Computed values

According to HSE06 on r²SCAN geometries, an In atom (bonded to 7 O; to 6 O without the defect; 3.34 Å from the defect) at an O vacancy holding two H (charge 0; as two H on metals; the missing O was bonded to 4 In; nearest metals In at 2.1 Å, In at 2.4 Å, In at 2.7 Å, In at 2.8 Å and In at 3.5 Å) in amorphous-phase In$_2$O$_3$ (remark: such values missed their lab check, which had only other elements; a learned potential made the glass; includes a lasting rearrangement of the glass) has a ¹¹⁵In quadrupolar coupling constant C_Q of -245 MHz.
At the r²SCAN + defect scattering theory level, a native Al interstitial (Al$_{i}$) in rhodium aluminide (Pm-3m, cubic) (remark: not checked against measurements; a host atom left its site as it relaxed) shows a specific residual resistivity (dilute limit) of 27.1 μΩ cm per at.%.
According to PW6B95-D3(BJ)//ωB97X-D3(BJ), the exchange reaction TiBr$_4$(g) + Si$_2$H$_6$(g) → TiHBr$_3$(g) + SiH$_3$SiH$_2$Br(g) (remark: not checked against measurements) has a 298 K activation enthalpy for the singlet channel measured from the separated-reactant asymptote of 104.8 kJ/mol.
According to LAK on r²SCAN geometries, an O atom (bonded to 1 In, 1 Ga and 1 Zn; to 1 In, 1 Ga and 2 Zn without the defect; 2.56 Å from the defect) at an O vacancy holding two H (charge +2; as one H on metal and a hydroxyl; the missing O was bonded to 2 Ga and 2 Zn; nearest metals Ga at 1.8 Å, Ga at 1.9 Å, Zn at 2.6 Å, Zn at 3.4 Å and Zn at 3.6 Å) in low-density a-InGaZnO$_4$ model with ρ = 5.24 g·cm⁻³ (remark: such values missed their lab check; a learned potential made the glass; includes a lasting rearrangement of the glass) has an oxygen-17 quadrupolar coupling C_Q of 3.16 MHz.
According to DLPNO-CCSD(T)/CBS//B3LYP-D4 plus ωB97M-V/SMD solvation, the aqueous reaction between the OH⁻ anion and SiH$_3$-Br that breaks the Si–Br bond (3 additional explicit water molecules, 1 M etchant, direct pathway without adduct formation) (remark: this method missed its lab check; the change with temperature is unreliable; rough, as its top isn't a saddle) has a decadic logarithm of the Eyring–Polanyi rate per bond in s⁻¹ at 80 °C with etchant at 1 mol dm⁻³ of 7.0.
According to harmonic transition-state theory on RPBE//rev-vdW-DF2, the elementary step AlH(CH$_3$)I* + * → Al(CH$_3$)I* + H* on Al$_3$Ti(110) with Al termination has a lg(k$_{fwd}$/s⁻¹) at 200 °C of 9.7, a lg(k$_{fwd}$/s⁻¹) at 300 °C of 10.4, a lg(k$_{fwd}$/s⁻¹) at 400 °C of 10.8, a log10 of the backward rate constant in site⁻¹ s⁻¹ at 300 °C and unit coverages of 10.8 and a log10 of the reaction probability per gas-surface collision at 300 °C of 0.0.
According to HSE, an O monovacancy (V$_{O}$) in m-hafnium dioxide (O site with Hf coordination number 4 and average bond distance 2.20 Å, supercell moment 1 μB for charge +1, 0 μB for charge 0, metastable atomic arrangement for charge +1) (remark: such values missed their lab check) has a spectral width of the emission at T = 0 K (e⁻ capture, initial q = +1) of 0.48 eV.
According to r²SCAN+rVV10, the reaction [C6H6N]* + MoO2Cl2 → Cl* + [C6H6N]MoO2Cl at a full inhibitor layer of aniline (bound by aniline + OH* → C6H6N* + H2O; 3.4 per nm²), less one molecule per cell, on OH-terminated amorphous SiO$_2$ (4.1 OH nm⁻²) (1.45 nm² of surface per supercell) (remark: one patch of a glass that a learned potential made; the slab has a lower form) has a reacting Mo–N bond distance at the saddle point of 2.04 angstrom, a reacting Cl–Si bond distance at the saddle point of 2.14 angstrom, a reacting Mo–Cl bond distance at the saddle point of 2.96 angstrom and a reacting N–Si bond distance at the saddle point of 2.58 angstrom.
According to transition-state theory on r²SCAN+rVV10, the reaction Hf(NEtMe)4 → C12H31HfN4* + H* (by C-H scission; Hf(NEtMe)4 = tetrakis(ethylmethylamido)hafnium) at a full inhibitor layer of butanal (bound by butanal → C4H7O* + ½ H2; 4.0 per nm²) on bare W(110) slab (at a gas pressure of 10 Pa, in a 1.48 nm² simulation cell) (remark: not checked against measurements; an unconfirmed saddle; assumes that the H is carried off; with estimated vibrations) has a log10(r$_{net}$ / s⁻¹) per site at 150 °C, competing reactions neglected of -21.0, a log10(r$_{net}$ / s⁻¹) per site at 250 °C, competing reactions neglected of -18.4 and a log10(r$_{net}$ / s⁻¹) per site at 350 °C, competing reactions neglected of -16.6.
At the r²SCAN+rVV10 level, the reaction Ru(tmm)(CO)3 → Ru(tmm)(CO)2* + CO* (Ru(tmm)(CO)3 = tricarbonyl(trimethylenemethane)ruthenium) at a full inhibitor layer of HCOOH (bound by HCOOH → CHO2* + ½ H2; 5.6 per nm²), less one molecule per cell, on clean TiN (100) facet (1.78 nm² of surface per supercell) (remark: not checked against measurements; from a constrained structure, not a true saddle; its electronic state is in doubt; the top may be a constrained point on the way into the layer) shows a transition-state energy referenced to the reactants at infinite separation of 0.39 eV, an energy barrier with respect to the adsorbed state of 1.43 eV and a ΔE$_{TS}$, inhibited minus uninhibited surface, each at its best site of 1.16 eV.
According to PBE0-D3(BJ)//ωB97X-D3(BJ), the gas-phase dissociation MoCl4(NEt2) → MoCl3(NEt2) + Cl (remark: not checked against measurements) has a ΔE$_{diss}$(0 K) of 2.37 eV.
According to B2GP-PLYP-D3(BJ)//ωB97X-D3(BJ), the gas-phase dissociative ionization e⁻ + Hf(MeCp)2 → Hf(MeCp)⁺ + MeCp + 2 e⁻ (remark: not checked against measurements; a ground state's spin is unsure) has an E$_{th}$ (thermochemical, 0 K) of 10.56 eV.
According to rev-vdW-DF2//r²SCAN+rVV10, the reaction [C6H6N]* + Ru(C6H6)(chd) → [C6H6N]Ru(C6H6)* + chd (Ru(C6H6)(chd) = (benzene)(1,3-cyclohexadiene)ruthenium) at a full inhibitor layer of aniline (bound by aniline → C6H6N* + ½ H2; 1.9 per nm²) on bare Ru(0001) slab (1.57 nm² of surface per supercell) (remark: not checked against measurements; a spectator ligand has slipped on or left its metal) has a reaction energy from the separated reactants to the separated products of 0.04 eV.
At the one-shot HSE06 on r²SCAN+rVV10 orbitals and geometries level, a free-standing (100) film of 3 cation layers cut from cubic (fluorite, Fm-3m) CeO2 (bare) (remark: this method missed its lab check; the k-mesh can miss a band edge) shows an ionisation potential from the bulk valence band maximum averaged over the two faces of 8.03 eV.
At the harmonic transition-state theory on optB88-vdW//rev-vdW-DF2 level, the SiF(a) → F(a) + Si(a) dissociation step on the Ir(111) facet (remark: the same calculation in rev-vdW-DF2 missed its lab check on barriers) shows a lg(k$_{fwd}$/s⁻¹) at 200 °C of -8.2, a lg(k$_{fwd}$/s⁻¹) at 300 °C of -4.5, a lg(k$_{fwd}$/s⁻¹) at 400 °C of -1.9 and a log10 of the backward rate constant in site⁻¹ s⁻¹ at 300 °C and unit coverages of 12.1.
According to PBEsol on HSE06 geometries, Mn substituting for Ga (Mn$_{Ga}$) in wurtzite gallium mononitride (charge 0, spin 2, about C3v symmetry, nucleus: Ga with 4 N at 1.94 to 1.97 Å, 3.17 Å from the atom with the most spin, mean of 3 alike) (remark: the isotropic part lacks core polarization) has an isotropic hf interaction constant a of ⁶⁹Ga of 22.3 MHz and a ⁶⁹Ga anisotropic hyperfine parameter b (A∥ = a + 2b) of 1.40 MHz.
At the GGA-PBEsol level, polar o-Hf$_{0.5}$Zr$_{0.5}$O$_2$ co-doped on the cation sublattice with Al (6.25%) and Ta (6.25%) ((001) epitaxial film, -2% biaxial strain, alloy modeled by one Hf$_{14}$Zr$_{14}$Al$_2$Ta$_2$O$_{64}$ SQS) (remark: not checked against measurements) shows an a of 5.138 angstrom, a cell length b of 4.896 angstrom and a c-axis lattice constant of 5.100 angstrom.
According to RPBE, tungsten silicide (I4/mmm, tetragonal) (C11b crystal, stretched equibiaxially in the (100) plane, thickness unconstrained) has an average biaxial true stress at 0.8% equibiaxial strain of 3.91 GPa, an average biaxial true stress at 2% equibiaxial strain of 9.20 GPa, an average biaxial true stress at 4% equibiaxial strain of 16.4 GPa, an average biaxial true stress at 6% equibiaxial strain of 21.7 GPa and an average biaxial true stress at 8% equibiaxial strain of 25.6 GPa.
According to rev-vdW-DF2//r²SCAN+rVV10, the reaction C3H7Cl2Si* → C3H7* + Cl2Si* at a full inhibitor layer of trichloro(propyl)silane (bound by Si(nPr)Cl3 → SiC3H7Cl2* + Cl*; 2.0 per nm²) on bare Cu(111) slab (1.48 nm² of surface per supercell) (remark: r2SCAN+rVV10 missed its lab check on layers' densities and losses; the products may lie far above their lowest places) has a heat of reaction at the DFT energy level (ΔE), to adsorbed products of 1.47 eV.
At the binary-encounter-Bethe (BEB) theory on Hartree-Fock orbitals with an ωB97M-V threshold level, gaseous AsClBr (name: bromochloroarsenic) (remark: not checked against measurements) shows an electron-impact ionization rate constant (Maxwellian EEDF, T$_e$ = 2 eV) of 3.7e-16 m³/s, an electron-impact ionization rate constant (Maxwellian EEDF, T$_e$ = 3 eV) of 2.8e-15 m³/s, an electron-impact ionization rate constant (Maxwellian EEDF, T$_e$ = 5 eV) of 1.7e-14 m³/s and an electron-impact ionization rate constant (Maxwellian EEDF, T$_e$ = 10 eV) of 8.4e-14 m³/s.
At the HSE06 on r²SCAN geometries level, monoclinic β-Ga$_2$O$_3$ (C2/m) with 5.56% of the O atoms replaced by S (3.2×10²¹ cm⁻³) (periodic array of neutral dopants, site beside 3 Ga (1 of them tetrahedral), at the undoped r2SCAN lattice, no spin-orbit coupling) (remark: not checked against measurements) shows an impurity scattering potential for electrons (rms matrix element times cell volume) at q = 0.87 Å⁻¹ and 1.74 eV from the conduction band edge of 12 eV Å³.
According to RPBE//rev-vdW-DF2, the reaction Al(CH3)2* + MoO2Cl2* → Al(CH3)2Cl* + MoO2Cl* on Mo(110) (remark: only an estimate, as no saddle converged) has an E$_{act}$ vs. separately adsorbed reactants of 0.43 eV.
At the ωB97M-V//r²SCAN+rVV10 level, the reaction O-H* + Hf(MeCp)2Me(OMe) → O-Hf(MeCp)2(OMe)* + CH4 (first ligand exchange) on hydroxylated α-Al$_2$O$_3$ substrate, (0001) face, bridging OH site density 15.3 nm⁻² (slab model with a 1.37 nm² lateral cell) (remark: r2SCAN+rVV10 missed its lab check on barriers) shows an activation energy with respect to the adsorbed reactant of 1.92 eV, an apparent barrier referenced to separated reactants of 0.85 eV, a reverse activation barrier measured from the adsorbed final state of 2.37 eV and a max(E$_j$ − E$_i$) over all states i and later states j of the reaction path, including the desorbed state of 1.92 eV.
According to LAK on r²SCAN geometries, an O atom (neighbours Ga at 1.86 Å (which has 4 O), Zn at 1.94 Å (4 O), In at 2.21 Å (5 O); 2.61 Å from the defect) at an O vacancy (charge +2; the missing O was bonded to 2 In and 2 Zn; nearest metals Zn at 2.4 Å, In at 2.4 Å, In at 2.4 Å, Zn at 2.9 Å and Zn at 3.4 Å) in amorphous In-Ga-Zn oxide (In:Ga:Zn = 1:1:4) (remark: such values missed their lab check; a learned potential made the glass) has an oxygen-17 quadrupolar coupling C_Q of 4.35 MHz and an asymmetry η$_Q$ of the quadrupole coupling tensor of 0.33.
At the r²SCAN level, interstitial hydrogen in amorphous indium zinc oxide (In:Zn = 1:3) (charge state -1, H–Zn bonds 1.62 and 1.93 Å, H–In bond 2.22 Å, shortest H–O distance 2.37 Å) (remark: a learned potential made the glass; this method's wavenumbers just missed their lab check) shows an ω$_{max}$ of H (harmonic) of 1673 cm^-1 and a Bader charge of H of -0.47 e.
At the HSE level, V_O–N complex near the a-Al$_2$O$_3$/a-InGaZn$_4$O$_7$ interface (z = 5.2 Å into amorphous Al$_2$O$_3$, with z = 0 at interface 1) (remark: one site in one model) shows a M$_{tot}$ (spin) for charge state 0 of 1 μB, a shortest bond length of the N atom, to Al, charge state 0 of 1.858 angstrom, an IAO charge of the N atom, charge state 0 of -0.77 e and a maximum on-site spin moment from Hirshfeld partitioning, on N, charge state 0 of 0.69 μB.
According to LAK on r²SCAN geometries, an O atom (bonded to 2 Ga; 2.73 Å from the defect) at an O vacancy (charge 0; the missing O was bonded to 2 Ga and 1 Zn; nearest metals Ga at 1.6 Å, Ga at 1.7 Å, Zn at 1.8 Å, Ga at 3.7 Å and Zn at 3.9 Å) in amorphous indium gallium zinc oxide with an atomic ratio of In:Ga:Zn = 1:3:2 (remark: such values missed their lab check; a learned potential made the glass) has an oxygen-17 quadrupolar coupling C_Q of -4.99 MHz.
According to r²SCAN+rVV10, a 5-layer stack of BN in Ab Bc Cb Bc Ca stacking (sites lettered from the bottom, anions in capitals) (remark: not checked against measurements) has an electrostatic potential offset of layer 2 relative to layer 1 (averaged over each layer's atoms, layers labelled from the bottom) of 142.4 mV, an electron transfer into layer 2 from the underlying layer 1 of -3.29 ×10¹² cm⁻², an electrostatic potential offset of layer 3 relative to layer 2 (averaged over each layer's atoms, layers labelled from the bottom) of 5.6 mV, an electron transfer into layer 3 from the underlying layer 2 of -0.01 ×10¹² cm⁻², an electrostatic potential offset of layer 4 relative to layer 3 (averaged over each layer's atoms, layers labelled from the bottom) of -0.9 mV and an electron transfer into layer 4 from the underlying layer 3 of 0.03 ×10¹² cm⁻².
According to ωB97M-V//ωB97X-D3(BJ), the gas-phase dissociation Te(NHMe)2⁺ → Te(NHMe) + NHMe⁺ (rearranged) (remark: not checked against measurements) has an E$_{diss}$ at 0 K of 0.52 eV.
According to LAK + Boltzmann transport with a constant mean free path, RhGe$_4$ (P3$_1$21, trigonal) (r2SCAN-relaxed structure) (remark: not checked against measurements) has a Δρ$_⊥$/ρ$_0$ (orbital, averaged over three axes, Bλ = 100 T·nm) of 2.1 %, a Δρ$_⊥$/ρ$_0$ (orbital, averaged over three axes, Bλ = 1000 T·nm) of 82 %, an orbital LMR at B × MFP = 100 T nm (mean of three axes) of 1.4 % and an orbital LMR at B × MFP = 1000 T nm (mean of three axes) of 45 %.
At the rev-vdW-DF2 on r²SCAN+rVV10 geometries level, Al adatom on free-standing 1T-phase PtSe$_2$ monolayer with a single Pt monovacancy (remark: not checked against measurements; a trap on the path costs more to leave; from below, a trap on the path costs more to leave; leaving the opening costs more) shows an E$_b$(top→bottom) through the sheet, referenced to the landing site of 0.21 eV and an energy barrier for penetration through the sheet from below, measured from the landing site of 1.98 eV.
At the r²SCAN+rVV10 level, the etch step (*Si)(*SiH)2Si(OH) + H2O2(g) → (*SiH)2Si(OH)2 + *Si(OH) (H2O2 breaking the Si-Si back bond) on hydrogen-terminated silicon (110) with one Si-H bond per top-layer atom (simulation box with 1.25 nm² in-plane area) (remark: its k-points omit Γ, so the gap may be too wide) shows a calculated thin-slab energy gap before the reaction step, taking surface states into account of 2.07 eV and a calculated thin-slab E$_{gap}$ incl. surface states after reaction and desorption of any volatile product of 2.10 eV.